1. CuGaTe2 in R3m: PBEsol density of states within about 0.2 eV of the Fermi level 0.181 states/eV per atom, mean Fermi velocity 4.301 10⁵ m/s, shear modulus (Hill average) 19.88 GPa, Young's modulus (Hill average) 53.17 GPa, energy relative to the I-42d structure 50.13 meV/atom, Poisson's ratio (Hill average) 0.337 [experimental value: CuGaTe2 (chalcopyrite, I-42d): Young's modulus = 60.4 GPa (ultrasound)]